DFT results

## monoclinic hafnium(IV) oxide (No. 14), Se replacing O (SeO), at the O site with 3 Hf neighbors (average distance 2.08 Å), spin moment 0 μB in the +4 charge state and 1 μB in the +3 charge state, with the +4 charge state in a metastable structure
DD-r2SCAN results
remark: it has rearranged away from the named sites; one charge is never the lowest (negative U); such values missed their lab check
vertical photoluminescence energy for electron capture at charge +4: 2.44 eV
E_abs for electron photoemission to the conduction band from q = +3 (vertical): 6.36 eV

## 4H-carborundum (No. 186), Pt at an interstitial site (Ptᵢ), overall spin moment 0 μB when the defect charge is +2, 1 μB when it is +1
DD-r2SCAN results
remark: such values missed their lab check
vertical photoluminescence energy for electron capture at charge +2: 2.28 eV
E_abs for electron photoemission to the conduction band from q = +1 (vertical): 3.43 eV
vertical emission energy for radiative hole capture at charge state +1: 0.08 eV
vertical optical ionization energy, hole to the valence band, initial charge state +2: 1.22 eV

## beta-trisilicon tetranitride (No. 176), Bi replacing Si (BiSi), overall spin moment 0 μB when the defect charge is +1, 1 μB when it is 0
DD-r2SCAN results
remark: one charge is never the lowest (negative U); such values missed their lab check
vertical photoluminescence energy for electron capture at charge +1: 3.34 eV
E_abs for electron photoemission to the conduction band from q = 0 (vertical): 5.18 eV
vertical emission energy for radiative hole capture at charge state 0: 1.77 eV
vertical optical ionization energy, hole to the valence band, initial charge state +1: 3.62 eV

## c-elemental silicon, substitutional Be dopant (BeSi), overall spin moment 0 μB when the defect charge is 0, 1 μB when it is -1
HISS results
remark: the spin is unsure; a lower electronic state was found; such values missed their lab check
vertical photoluminescence energy for electron capture at charge 0: 1.03 eV
E_abs for electron photoemission to the conduction band from q = -1 (vertical): 1.40 eV
vertical optical ionization energy, hole to the valence band, initial charge state 0: 0.39 eV

## wurtzite gallium mononitride (No. 186), W at an interstitial site (Wᵢ), net spin moment: 1 μB for charge +3, 2 μB for charge +2, metastable defect configuration for charge +3
r2SCAN results
remark: such energies were too low in their lab check
vertical photoluminescence energy for electron capture at charge +3: 0.88 eV
E_abs for electron photoemission to the conduction band from q = +2 (vertical): 2.09 eV
vertical emission energy for radiative hole capture at charge state +2: 0.28 eV
vertical optical ionization energy, hole to the valence band, initial charge state +3: 1.49 eV

## alpha-quartz silicon(IV) oxide, F replacing O (FO), net spin moment: 1 μB for charge 0, 0 μB for charge -1, metastable defect configuration for charge 0
HISS results
remark: one charge is never the lowest (negative U); it has rearranged away from the named sites; such values missed their lab check
vertical photoluminescence energy for electron capture at charge 0: 0.27 eV
E_abs for electron photoemission to the conduction band from q = -1 (vertical): 6.56 eV
vertical emission energy for radiative hole capture at charge state -1: 2.41 eV
vertical optical ionization energy, hole to the valence band, initial charge state 0: 8.71 eV

## alpha-aluminum(III) oxide (No. 167), P replacing O (PO), overall spin moment 1 μB when the defect charge is +4, 0 μB when it is +3
HSE06 results
remark: it has rearranged away from the named sites; an unsure charge correction; such energies were too low in their lab check
vertical photoluminescence energy for electron capture at charge +4: 3.38 eV
E_abs for electron photoemission to the conduction band from q = +3 (vertical): 6.78 eV
vertical emission energy for radiative hole capture at charge state +3: 1.33 eV
vertical optical ionization energy, hole to the valence band, initial charge state +4: 4.73 eV